{"formula": "Ru(CH3NC(CH2)NCH3)(Me-amd)(CO)2 adsorbed on Ru(10-11)", "case": "Me-amd: N,N'-dimethylacetamidinate", "xc": "r2SCAN+rVV10//rev-vdW-DF2", "remark": "the same calculation in rev-vdW-DF2 missed its lab check", "energy of formation from Ru(s), CH4(g), NH3(g), H2O(g) and H2(g) [eV]": 8.83}